DFT results

formula; symmetry; system; functional; remark; result
β-Si3N4(0001) with 6.0 NH2 and 6.0 NH per nm²; -; "band of the symmetric C-H stretch of CH2 bonded to C and N (mixed with the C-H stretch of CH3 bonded to N; one mode per cell) at the reacting site after the step N-Hf(NH2)(NEtMe)2* + NH3 → N-Hf(NH2)2(NEtMe)* + HNEtMe (earlier: Hf(NEtMe)4 binds at N-H and loses NEtMe as HNEtMe, then NH3 replaces the grafted group's NEtMe with NH2, releasing HNEtMe), 1.5 nm² cell"; rev-vdW-DF2; "such values missed their lab check in r2SCAN+rVV10; the product may have lower forms"; harmonic vibrational wavenumber ν̃ 2809 cm⁻¹
SiMe3Cl adsorbed on bare zinc-blende ZnS(110); -; coverage 0.82 per nm², intact; rev-vdW-DF2//r²SCAN+rVV10; the same calculation in r2SCAN+rVV10 missed its lab check; Ead (negative values indicate attraction to the surface) -0.57 eV
α-cristobalite SiO2(101) with 4.9 single silanols per nm²; -; band of the Si-O stretch of OH bonded to Hf and Si (one mode per cell) at the reacting site before the step O-HfCl3* + H → O-HfCl2* + HCl (earlier: HfCl4 binds at O-H and loses Cl as HCl), 1.6 nm² cell; rev-vdW-DF2; -; average length of the bonds undergoing the stretching vibration 1.688 Å
initially bare TiN(100), then modified (added Cl: 11.2 per nm²); -; recoil ejection of TiCl from the surface, kick along the outward normal to the group TiCl as a whole, which has 1 Ti-N and 4 Ti-Cl bonds to the surface and whose Ti lies 2.28 Å below the highest atom, 0.71 nm² cell at 0 K; r²SCAN molecular dynamics; "not checked against measurements; the threshold for a recoil of one of its atoms alone could be quite different"; "recoil energy threshold 8.90 eV; threshold recoil energy / frozen-atom removal energy 1.07"
MgO; Fm-3m; Ag on Mg's site, net spin 1 μB at charge +2 and 2 μB at charge +1; HSE06; -; "mass-weighted displacement ΔQ between charge states +2 and +1 1.30 amu^½ Å; largest atomic displacement between the +2 and +1 charge states 0.13 Å"
Si (Fd-3m) with S on 0.781% of the Si sites (3.9×10²⁰ cm⁻³); -; periodic array of neutral dopants, at the undoped r2SCAN lattice; r²SCAN; not checked against measurements; computed shift in band-gap energy when only the dopants' lattice strain is included -0.001 eV
the reaction Al(CH3CH(CH2)CH3)3* → Al(CH3CH(CH2)CH3)2* + CH3CH(CH2)CH3* on Al-terminated RuAl(100) precovered with 6.2 CO per nm²; -; 1.61 nm² cell; RPBE//rev-vdW-DF2; "the layer rearranges into a higher form than its reference, and a lower one may exist; an adsorbed state may be short-lived; the barrier may be far too high, as the path may not begin at the reactant's lowest pose; only an estimate, as no saddle converged; the reactant is unbound in this method, so this means little"; forward barrier Ea,fwd, referenced to the adsorbed reactant 1.39 eV
HfO₂(001) (monoclinic, aminated, 3.8 bridging NH₂ + 3.8 bridging OH per nm²); -; "surface Hf atom (bonded to 6 O, and to O of the adsorbate; 1.6 Å below the adsorbate-free surface's top heavy atom) beside reacted W(CO)6 (turned into C6H2NO6W (with NH2 from the slab, on Hf)), coverage 0.95 per nm²"; HSE06 ΔSCF on r²SCAN+rVV10 geometries; "its lab check passed, but had no case like this; the surface is metastable, as it has a lower form; other products may be lower; less sure for a transition metal in a compound"; Hf 4f7/2 CLS relative to the substrate component 0.04 eV
clean ZrN(100) surface after uptake of 7.2 F atoms/nm²; -; reaction F(g) → F(surface), 0.84 nm² cell; r²SCAN+rVV10; not checked against measurements; integral reaction energy at this coverage, averaged from zero coverage -5.86 eV
the reaction Ru(CO)4* → Ru(CO)3* + CO* on Ru/Si-terminated CsCl-type RuSi(110) precovered with 16.5 Ru per nm²; -; 0.97 nm² cell; harmonic transition-state theory on RPBE//rev-vdW-DF2; "the program warned about an electronic state; may be too fast, as any rise to the separated fragments isn't counted"; log10 of the reaction probability per gas-surface collision at 300 °C 0.0
the second intermediate in the aqueous cleavage of the Si-Si bond of SiH2(NH2)-SiH3 (a cluster model of silicon-rich nitride) by OH⁻; -; "3 further explicit waters, etchant at 1 mol/L, associative path; at this point: with the bond broken and a new group on the center"; B3LYP-D4/C-PCM; -; "Si–Si_LG distance (LG: leaving group) 4.227 Å; d(Si–O) of the new bond 1.648 Å; bond angle between the newly attached and departing groups 44 °"
W(NtBu)2(NMe2)2 adsorbed on bare rutile TiO2(110); -; coverage 0.65 per nm², intact; HSE06-D3//r²SCAN+rVV10; "not checked against measurements; partly dissociated, with a bond stretched by over 18%; depends on the slab's thickness; at best metastable, as a reacted form is lower in r2SCAN+rVV10"; Ead (negative values indicate attraction to the surface) -2.22 eV
wurtzite AlN; P63mc; Be on Al's site next to a vacancy of N, charge 0, Cs symmetry, atom: the defect's Be, with 3 N as neighbours; HSE06 at r²SCAN's lattice; -; ωE (stiffest axis, all other atoms clamped) 672 cm⁻¹
the gas-phase protolysis Al(C2H5)(CH3O)2 + CH3OH → Al(CH3O)3 + C2H6; -; -; transition-state theory with Eckart tunneling on r²SCAN-D4//ωB97X-D3(BJ); "the same calculation in ωB97M-V missed its lab check on rates; overstated, as the saddle lies below the reactants"; "log10 k_HPL at 100 °C (k in cm³/molecule/s) -10.6; log10 k_HPL at 200 °C (k in cm³/molecule/s) -11.4; log10 k_HPL at 300 °C (k in cm³/molecule/s) -12.0; log10 k_HPL at 400 °C (k in cm³/molecule/s) -12.3"
amorphous In-Zn-O with In:Zn = 1:3; -; "O atom (bonded to 1 In and 3 Zn; 3.02 Å from the defect) at an O vacancy with one H 3.4 Å away (charge -1; as H on metal; the missing O was bonded to 3 In and 1 Zn; the metals nearest to the vacant site are In at 1.7 Å, Zn at 2.0 Å, Zn at 2.2 Å, Zn at 2.7 Å and Zn at 3.0 Å)"; LAK on r²SCAN geometries; "such values missed their lab check; a learned potential made the glass; it may ionize in a larger cell; metals trap two of the electrons, and in HSE06 such forms are almost never as stable as charge +1"; nuclear quadrupole coupling constant C_Q of ¹⁷O -2.21 MHz
4H-carborundum; P6₃mc; beryllium substitutional on silicon (BeSi), 4H polytype, charge -1, Cs symmetry, local vibrational mode: the 2nd highest of 3, mainly a stretch of C-Be, in a phonon gap; HSE06 at r²SCAN's lattice; its lab check passed, but had no case like this; ω_harm 722 cm⁻¹